DFT results

| compound | space group | system | theory | remark | electron affinity χ [eV] | measured |
|---|---|---|---|---|---|---|
| ScKBr4 | Cmmm | (010) face, t_film = 10.6 Å | PBE | - | 4.25 | - |
| α-gallium oxide | - | (10-11) face, t_film = 6.3 Å | PBE | - | 5.21 | Ga2O3 (C2/m): electron affinity 4 eV (approximate) |
| GaInS3 | R3c | (11-20) face, t_film = 12.7 Å | WC | doubtful: the cells may differ in a second way, such as a distortion that only some of them made, so their differences needn't come from the stated change | 5.23 | - |
| calcium molybdate | - | thin (001)-oriented layer, ~8 Å thick, outermost O replaced by S | r²SCAN | - | 4.88 | - |